Calculated properties

reduced-density amorphous InGaZnO4 (ρ = 5.53 g cm⁻³), O atom (bonded to 2 Ga and 2 Zn; 3.97 Å from the defect) at an O vacancy holding two H (charge +2; as one H on metal and a hydroxyl; the missing O was bonded to 2 In, 1 Ga and 1 Zn; nearest metals Ga at 1.7 Å, Zn at 2.0 Å, In at 2.6 Å, In at 2.9 Å and Ga at 3.1 Å) by DFT-r2SCAN (remark: not checked against measurements; a learned potential made the glass; without the cell's charged background, about 0.2 eV higher per unit of positive charge; with the core hole its sign may differ) -> initial-state ΔBE(O 1s) vs. the O mean in the defect-free film 0.72 eV, ΔE_B(O 1s, initial state) with respect to the same site in the defect-free cell 0.09 eV